Calculated properties

| formula | symmetry | system | functional | remark | result |
|---|---|---|---|---|---|
| gas-phase dissociative ionization e⁻ + ReO(NMe2) → Re(NMe2) + O⁺ + 2 e⁻ | - | - | ωB97M-V//ωB97X-D3(BJ) | not checked against measurements | 0 K thermochemical limit for the reaction 20.53 eV |
| gas-phase DEA reaction GeCl(NH₂)₂ + e⁻ → Ge(NH₂)₂ + Cl⁻ | - | - | r2SCAN-D4//ωB97X-D3(BJ) | not checked against measurements | 0 K thermochemical limit for the reaction -1.35 eV |
| wurtzite GaN | P63mc | P on N's site next to a vacancy of N, charge 0, spin 1/2, about Cs symmetry, nucleus: Ga with 4 N at 1.94 to 1.95 Å, 3.2 Å from the atom with the most spin, mean of 2 alike | hybrid DFT (HSE06) | - | ⁶⁹Ga quadrupolar coupling constant C_Q -2.57 MHz; η_Q 0.72; spin density integrated over the atom's Voronoi cell 0.006 electrons; l = 0 projected spin population in the atom's PAW sphere 0.002 electrons; atomic p spin population ρ_p (PAW sphere) 0.003 electrons; d contribution to the site's PAW-sphere spin magnetisation 0.001 electrons |
| wurtzite GaN with Sc on 8.33% of the cation sites | - | (0001) film at +1% biaxial strain, one quasi-random Ga44Sc4N48 cell | DFT (LDA) | not checked against measurements | k_t^2 4.0 % |
| t-phase ZrO₂ (P42/nmc) with 6.25% Ga (cation-site basis) and 1.56% compensating O vacancies (O-site basis) | - | epitaxial constraint: polar phase (111), biaxial strain -1%, orientation of lowest energy for this phase, 1 SQS, Zr₃₀Ga₂O₆₃ | DFT (LDA) | not checked against measurements | mean high-frequency relative permittivity 5.49 |
| B-Ta2O5 | C2/c | In on Ta's site, with the pure elements as reservoirs | hybrid DFT (HSE06) | a hybrid suits this metal reservoir poorly; not checked against measurements | E_form (E_F at midgap) 6.58 eV; favored charge state for the Fermi level at the gap center -2 e; formation energy E_f of the defect with charge 0 for a Fermi level at the top of the valence band 9.14 eV; formation energy E_f of the defect with charge -1 for a Fermi level at the top of the valence band 10.08 eV; formation energy E_f of the defect with charge -2 for a Fermi level at the top of the valence band 11.34 eV |
| otherwise H-covered Si(001)-2×1 | - | reaction GeCl4(g) → GeCl3* + Cl* (dissociative adsorption) at the two atoms of one dimer (bare Si and bare Si), 2.36 nm² cell | transition-state theory on HSE06-D3(BJ)//r2SCAN+rVV10 | r2SCAN+rVV10 missed its lab check on barriers | common logarithm of the rate constant in s⁻¹ for the adsorbed reactant to cross the barrier at 800 °C 11.4; common logarithm of the rate constant in s⁻¹ for the adsorbed reactant to cross the barrier at 1000 °C 11.5 |
| reaction AlCpCl2* → AlCpCl* + Cl* on Al-terminated RuAl(100) | - | - | harmonic transition-state theory on r2SCAN+rVV10//rev-vdW-DF2 | the same calculation in rev-vdW-DF2 missed its lab check on barriers | lg(k_fwd/s⁻¹) at 200 °C 7.4; lg(k_fwd/s⁻¹) at 300 °C 8.4; lg(k_fwd/s⁻¹) at 400 °C 9.0; log10 k_b (s⁻¹ per site, unit coverages) at 300 °C 12.4; log10 of the reaction probability per incident gas molecule at 300 °C 0.0 |
| monoclinic gallium oxide | - | complex formed by a vacant Ga site and H at an interstitial site (Va_Ga–Hᵢ), charge -1, spin 1/2, on the Ga site with 4 O at a mean 1.84 Å, about Cs symmetry, nucleus: Ga with 4 O at 1.82 to 1.86 Å, 4.27 Å from the atom with the most spin | PBEsol on HSE06 geometries | - | ⁶⁹Ga quadrupolar coupling constant C_Q 15.0 MHz; spin density integrated over the atom's Voronoi cell 0.000 electrons |
| TaCl₅/C54-TiSi₂(001) adsorption system with a bare substrate | - | coverage 0.64 per nm², reacted: split into TaCl4 (on Si and Ti) and Cl (on Ti), 1 Ta-Cl bond opened | r2SCAN+rVV10 | not checked against measurements; the thin slab distorts; the surface is metastable, as it has a lower form; other products may be lower | adsorption energy with surface reaction, referenced to the gas-phase molecule (exothermic negative) -5.79 eV |
| bare NiSi(010), in the setting Pnma, whose b is the shortest axis versus amorphous SiO2 with 4.1 OH per nm² | - | initial uptake of tricarbonyl(trimethylenemethane)ruthenium after the inhibitor (dimethylamino)trimethylsilane (100 Pa; a layer with a one-molecule gap in each cell wherever it stays, which leaves NiSi(010) with none), precursor at 10 Pa | transition-state theory on rev-vdW-DF2//r2SCAN+rVV10 (no better than guessing on published processes) | this method missed its lab check on sticking probabilities; first steps on ideal surfaces, not a film's selectivity; one patch of a glass that a learned potential made; the limits are for a further step that takes 1 s or no time; the reference surface relaxed to a lower form; the slab has a lower form; this approach missed its lab check on selectivity; uptake on NiSi(010) may be too high; uptake on SiO2 is rough | lower-bound log₁₀ uptake-rate ratio, NiSi(010)/SiO₂, at 250 °C 14.1; log10 of the NiSi(010)/SiO₂ uptake rate ratio, upper limit, at 250 °C 19.3 |
| gas-phase reaction [ZrF4]2 → 2 ZrF4 | - | - | ωB97M-V//PBE0-D3(BJ) | not checked against measurements | reaction enthalpy for dissociation at 298 K 97.2 kJ/mol; Δ_rG (298 K, 1 bar) 53 kJ/mol; Δ_rG (500 K, 1 bar) 20 kJ/mol; Δ_rG (700 K, 1 bar) -13 kJ/mol |
| an isolated pair of neutral F and Ga atoms | - | lowest electronic state found, classical scattering by the repulsive part of the potential, F striking Ga at rest, by laboratory energy | scalar-relativistic r2SCAN | not checked against measurements | stopping cross section due to elastic nuclear collisions at 127 eV 107 eV Å²; stopping cross section due to elastic nuclear collisions at 382 eV 187 eV Å²; stopping cross section due to elastic nuclear collisions at 1272 eV 294 eV Å²; stopping cross section due to elastic nuclear collisions at 3817 eV 403 eV Å² |
| a-InGaO (In:Ga = 1:1) | - | O atom (bonded to 1 In and 2 Ga at 1.82 to 2.28 Å), pristine, quenched model 4 | LAK on r2SCAN geometries | such values missed their lab check; a learned potential made the glass | ¹⁷O NMR quadrupolar coupling parameter C_Q 5.51 MHz |
| germanium | - | substitutional B (B_Ge), charge state -1 | DFT (r2SCAN) | - | B off-site displacement Δr 0.01 Å |
| t-phase HfO₂ (P42/nmc) with 3.12% Ba (cation-site basis) and 1.56% compensating O vacancies (O-site basis) | - | epitaxial constraint: polar phase (111), biaxial strain 0%, orientation of lowest energy for this phase, 1 SQS, Hf₃₁BaO₆₃ | DFT (r2SCAN) | not checked against measurements; the tetragonal cell is distorted, and is tetragonal only on average | theoretical band gap (counting any defect levels) 4.8 eV |